| crystal | space group | case | method | remark | result |
|---|---|---|---|---|---|
| CuAl3P2Se2 | P-4m2 | +1% biaxial strain in the (001) plane | r2SCAN | doubtful | ε(0) 9.3 |
| Hf2 Pt1 S1 Se3 Te2 | Cm | +1% (001) biaxial strain | rVV10 | without LO-TO splitting | ω_max(Γ) 336 cm^-1 |
| K4GaBr5 | I4 | +2% biaxial strain in the (001) plane | r2SCAN | - | lowest zone-center optical phonon frequency (negative if imaginary) 29.92 cm^-1; mean clamped-ion dielectric constant 2.803; zero-frequency electronic refractive index (directional average) 1.674; n_e − n_o 0.020 |
| chalcopyrite cadmium silicon phosphide | - | -1% (100) biaxial strain | SevenNet-l3i5 (machine-learned potential) | - | mean atomic volume 21.5 Å³/atom |
| Ge1 Hf2 S4 Se2 | Cm | - | HSE06+D3(BJ) | - | K_0 39 GPa |
| Ba2 Li2 S5 Zr1 | C2/m | - | PET-MAD-S 1.6 (machine-learned potential) | - | G_VRH 27.93 GPa; Young's modulus (Voigt–Reuss–Hill average) 69.53 GPa; Poisson's ratio (Voigt–Reuss–Hill average) 0.244; speed of sound (longitudinal, polycrystalline) 4.659 km s⁻¹; transverse wave speed c_T in a polycrystalline solid 2.710 km s⁻¹; Debye temperature Θ_D from the average sound velocity 312.2 K |
| Ag2 Cd1 S4 Sn1 | Pm | under uniaxial strain of +1.5% in the [100] direction | r2SCAN | - | mean atomic volume 24.9 Å³/atom |
| Al4 Ni1 | I4/mmm | - | PBEsol | - | computed E_g 0.00 eV |
| La2PtAg | P4/mmm | on the lattice of Y2PtAg | TM | - | electronic density of states near the Fermi level (within about 0.2 eV) 0.941 states/eV per atom; ⟨v_F⟩ 4.387 10⁵ m/s |
| NaYRuH6 | F-43m | -2.4% biaxial strain in the (111) plane | r2SCAN | - | ε(0) 11.2 |
| Mo4 Nb1 Ti1 | P-3m1 | - | SCAN+rVV10 | - | mean atomic volume 15.8 Å³/atom |
| C1 Ga3 N3 Sn1 | Pm | - | AM05 | - | electron effective mass m* 0.14 m_e |